First-principles data

Compound	Space group	Functional	Remark	Magnetic moment [μB per atom]
Sc$_2$GeSe$_5$	No. 166	r²SCAN+rVV10	-	0.00
Al2SeO6	P321	HSE	-	0.00
PdB$_3$	No. 147	r²SCAN	-	0.00
Nd$_2$Pd$_3$Sb$_4$	No. 129	r²SCAN+rVV10	4f moments left out	0.00